Simulation summary

GGA-PBE predicts that CuBiO3 (R-3c, No. 167) has a mean density of states in a window of roughly ±0.4 eV centred on E_F of 0.628 states/eV per atom.
GGA-PBE predicts that cobalt-site iron (FeCo) (site 1 of 4) in CoPd (P3m1, No. 156) (25% Fe) has a mean density of states in a window of roughly ±0.4 eV centred on E_F of 0.942 states/eV per atom, a spin polarisation in the vicinity of the Fermi level of -61.16 %, a net magnetic moment of the simulation cell (spin only) of 9.544 μ_B and a highest spin magnetic moment among all atomic sites of 2.883 μ_B.
GGA-PBE gives Ni3S2 (R32) (under -3% of biaxial strain in the (0001) plane) a mean density of states in a window of roughly ±0.4 eV centred on E_F of 0.494 states/eV per atom.
r²SCAN gives Si substituting for N in GaAlNAs (Pmm2) (1 in 8) (remark: doubtful: the average over energy may be far from the value at the Fermi level itself, and can even change the other way) a mean density of states in a window of roughly ±0.4 eV centred on E_F of 0.126 states/eV per atom.
r²SCAN gives niobium-site tungsten (WNb) in YNbSe4 (P2/m, No. 10) (1 in 4) a mean density of states in a window of roughly ±0.4 eV centred on E_F of 0.252 states/eV per atom.
rSCAN predicts that nickel-site copper (CuNi) in MoNiSi (F-43m, No. 216) (1 in 8) has a mean density of states in a window of roughly ±0.4 eV centred on E_F of 0.625 states/eV per atom, a spin polarisation in the vicinity of the Fermi level of 32.16 %, a net magnetic moment of the simulation cell (spin only) of 14.98 μ_B and a highest spin magnetic moment among all atomic sites of 1.589 μ_B.
LDA gives Cl substituting for Se in PbSnSSe (P3m1) (1 in 9) (remark: doubtful) a mean density of states in a window of roughly ±0.4 eV centred on E_F of 0.135 states/eV per atom.
GGA-PBE predicts that C15 ZrMo2 has a mean density of states in a window of roughly ±0.4 eV centred on E_F of 0.614 states/eV per atom.
LDA predicts that Hg substituting for Al (next to 6 Al and 6 W) in HfW3Al2C2 (P3m1) (1 in 8) has a mean density of states in a window of roughly ±0.4 eV centred on E_F of 0.432 states/eV per atom.
GGA-PBEsol gives TaNbMo4P6 (Cm, No. 8) a mean density of states in a window of roughly ±0.4 eV centred on E_F of 0.430 states/eV per atom.
GGA-PBEsol gives Hf3VO8 (C2/m, No. 12) (remark: doubtful) a mean density of states in a window of roughly ±0.4 eV centred on E_F of 0.280 states/eV per atom and a spin polarisation in the vicinity of the Fermi level of 99.29 %.
GGA-PBEsol gives a neutral silicon antisite on the tungsten site (SiW) in WMoSi4 (C2/m, No. 12) (36-atom cell) a mean density of states in a window of roughly ±0.4 eV centred on E_F of 0.253 states/eV per atom.
WC predicts that silver-site indium (InAg) in AgCu2 (P-3m1, No. 164) (1 in 9) (remark: doubtful) has a mean density of states in a window of roughly ±0.4 eV centred on E_F of 0.321 states/eV per atom.
GGA-PBE predicts that TaRuN (P4/nmm, No. 129) has a mean density of states in a window of roughly ±0.4 eV centred on E_F of 0.687 states/eV per atom.
LDA predicts that neutral oxygen in an interstitial position (O(i)) in tricopper germanide (P-6m2, No. 187) (36-atom cell) has a mean density of states in a window of roughly ±0.4 eV centred on E_F of 0.271 states/eV per atom.
GGA-PBEsol gives a neutral cobalt antisite on the silicon site (CoSi) (6-fold site) in CoPt3Ge2Si2 (Pm, No. 6) (32-atom cell) a mean density of states in a window of roughly ±0.4 eV centred on E_F of 0.393 states/eV per atom, a spin polarisation in the vicinity of the Fermi level of -24.22 %, a net magnetic moment of the simulation cell (spin only) of 2.782 μ_B and a highest spin magnetic moment among all atomic sites of 1.930 μ_B.
GGA-PBE predicts that a neutral Hf vacancy in BaHfAl4 (R3m) (under +1% of biaxial strain in the (111) plane, 24-atom cell) has a mean density of states in a window of roughly ±0.4 eV centred on E_F of 0.626 states/eV per atom.
GGA-PBE gives Si2CGe (P3m1, No. 156) a mean density of states in a window of roughly ±0.4 eV centred on E_F of 0.195 states/eV per atom.
r2SCAN+rVV10 gives nickel-site manganese (MnNi) (site 3 of 3) in Fe2Co3Ni3 (Pmmm, No. 47) (16.7% Mn) a mean density of states in a window of roughly ±0.4 eV centred on E_F of 0.682 states/eV per atom, a spin polarisation in the vicinity of the Fermi level of -61.26 %, a net magnetic moment of the simulation cell (spin only) of 29.17 μ_B and a highest spin magnetic moment among all atomic sites of 3.434 μ_B.
r²SCAN gives a neutral vacancy on the arsenic sublattice (VAs) (4-fold site) in CsCd4As3 (R-3m, No. 166) (32-atom cell) a mean density of states in a window of roughly ±0.4 eV centred on E_F of 0.091 states/eV per atom.
vdW-DF-C09 gives a neutral titanium antisite on the bromine site (TiBr) in alpha-titanium(III) bromide (32-atom cell) (remark: doubtful: the average over energy may be far from the value at the Fermi level itself, and can even change the other way) a mean density of states in a window of roughly ±0.4 eV centred on E_F of 0.637 states/eV per atom.
GGA-PBEsol gives NiAs-type SnCu (P6_3/mmc, No. 194) a mean density of states in a window of roughly ±0.4 eV centred on E_F of 0.364 states/eV per atom.
GGA-PBEsol gives nitrogen-site carbon (C(N)) (next to 3 V) in Ga3V3N8 (P-6, No. 174) (1 in 16) (remark: doubtful) a mean density of states in a window of roughly ±0.4 eV centred on E_F of 0.125 states/eV per atom.
LDA predicts that PtSSe (P-3m1, No. 164) has a mean density of states in a window of roughly ±0.4 eV centred on E_F of 0.221 states/eV per atom.